Computed values

| Compound | Case | Functional | Remark | Shift in adsorption energy vs. the clean surface (positive if weaker) [eV] |
|---|---|---|---|---|
| MoO2Cl2 adsorbed on CH3-precovered Mo(110) with 7.1 CH3 per nm² | simulation cell of 1.12 nm² in the surface plane | RPBE//rev-vdW-DF2 | the same calculation in rev-vdW-DF2 missed its lab check on clean surfaces; it may split as it lands | 2.76 |
| NH2NH adsorbed on Ru(0001) precovered with 1.3 dmbd per nm² | 1.59 nm² cell, dmbd: 2,3-dimethylbutadiene | r2SCAN+rVV10//rev-vdW-DF2 | the same calculation in rev-vdW-DF2 missed its lab check on clean surfaces; the clean surface's cell may differ in width | 0.28 |